DFT results

Crystal; System; Functional; Remark; Zn 2p core-level binding energy shift relative to the Zn average in the defect-free film [eV]
non-crystalline InGaZnO₄ formed by cooling at 270 kelvin per picosecond; "Zn atom (neighbours O at 1.87, 2.00 and 2.12 Å; H at 1.64 Å; nearest metal Ga at 2.95 Å; 1.64 Å from the defect) at interstitial H (charge -1; as H on metal; nearest metals Zn at 1.6 Å, In at 2.1 Å, Ga at 2.3 Å, Ga at 2.9 Å and Ga at 3.0 Å)"; r²SCAN ΔSCF; "not checked against measurements; a learned potential made the glass; usually not the lowest form at this charge; without the cell's charged background, about 0.2 eV higher per unit of positive charge"; 0.05